Computed values

Task: estimate the r2SCAN on r2SCAN+rVV10 geometries result for a C atom (in C2H6N; bonded to 3 H and N; one of 2 alike) of the adsorbed product of the step Hf(NMe2)4 → Hf(NMe2)3* + NMe2* on clean rutile-TiO2(110) slab (coverage 0.87 per nm²) (remark: the product may have lower forms).
Answer: C Bader charge (ground state) 0.34 e, Bader charge on core-ionised C, counting the hole's positive charge -0.76 e and number of electrons gained by the adsorbate on core-hole formation from Bader analysis, which overestimates the charge transfer 0.24

Task: estimate the r2SCAN on r2SCAN+rVV10 geometries result for a C atom (bonded to 3 H and C; one of 2 alike) of intact adsorbed acetylacetone (enol) on clean Al(111) (coverage 0.91 per nm²) (remark: the hole is probably overscreened in this small cell).
Answer: Bader charge on core-ionised C, counting the hole's positive charge -1.15 e and number of electrons gained by the adsorbate on core-hole formation from Bader analysis, which overestimates the charge transfer 0.39